We ran r2SCAN meta-GGA on Li at the bcc Mo Σ5 (210)[001] symmetric tilt GB (A = 0.89 nm² per solute) (remark: not checked against measurements) and found that its ΔE_seg,FS from substitutional bulk Mo, minimum-energy site on either fracture surface, negative if bound is -2.50 eV.
When indium segregated at the Mo(110)∥TiN(001) coincidence interface (areal solute density 1/0.84 nm⁻², commensurate 12:10 surface cells, θ = 26.2°, ε(TiN) = -1.9%, -4.1%) is calculated with r2SCAN meta-GGA (remark: not checked against measurements; an idealized interface, with no sites tried inside the TiN; the fracture surfaces are metastable), the solute segregation energy to the free TiN fracture surface relative to a substitutional site in bulk Mo (negative if bound) is 0.00 eV.